DFT results

compound  symmetry  system  method  remark  result
La2Se3  P21/m  As substituting for Se (4-fold site), 1 in 24  DFT (PBEsol)  -  net spin moment of the cell 1 μB; largest spin moment on one atom 0.333 μB
TiGeO4  P2/c  Er substituting for Ti, 1 in 4  r2SCAN meta-GGA  -  net spin moment of the cell 4 μB; largest spin moment on one atom 3.163 μB
InCrGaF$_{6}$  C2  neutral In$_{i}$, 27-atom supercell  r2SCAN meta-GGA  -  net spin moment of the cell 11 μB; largest spin moment on one atom 3.227 μB
BaCuP$_{2}$O$_{7}$  P$\bar{1}$  K$_{Ba}$, sublattice concentration 1/4  r²SCAN+D4  -  net spin moment of the cell 3 μB; largest spin moment on one atom 0.620 μB
CuAlSTe  Cc  As$_{Te}$, sublattice concentration 1/10  r2SCAN meta-GGA  doubtful: the moment doesn't fit the electron count, so bands are partly filled on this k-mesh  net spin moment of the cell 0.889 μB; largest spin moment on one atom 0.137 μB
Ca$_{3}$Pt$_{2}$Ni$_{7}$  R$\bar{3}$m  neutral V$_{Ca}$ (16-fold site), 36-atom supercell  DFT (PBEsol)  doubtful  net spin moment of the cell 6.31 μB
WO$_{3}$ (tungstic oxide)  Pm$\bar{3}$m  Au$_{W}$, sublattice concentration 1/8  DFT (PBEsol)  doubtful  net spin moment of the cell 0.314 μB; largest spin moment on one atom 0.025 μB
NbAsO$_{5}$ (niobium oxide arsenate)  P4/n  Ge$_{Nb}$, sublattice concentration 1/8  HISS  -  net spin moment of the cell 1 μB; largest spin moment on one atom 0.869 μB